First-principles data

* Sr₂FeNbO₆ in C2/m, #12: DFT-HSE06 (remark: not the ground state) distance from iron to the closest atom in its first coordination shell 2.015 Å, first-shell Fe bond distance (max.) 2.016 Å
* fcc Fe, -1.5% [110] uniaxial strain: DFT-r2SCAN (remark: doubtful: the cells may be in different spin or electronic states, so their differences needn't come from the stated change) distance from iron to the closest atom in its first coordination shell 2.446 Å